DFT results

At the r2SCAN+rVV10 level, ArHgXe34(11-21) [P-6m2] shows a γ_surf of 0.07 J/m2.